Computed values

[DFT (r2SCAN)] MoO8Ta2V (Cm, monoclinic) (remark: doubtful: the cell and its end members may not have kept one structure): formation energy referenced to the Cm phases of MoV3O8 and MoTa3O8 = -55.19 meV atom⁻¹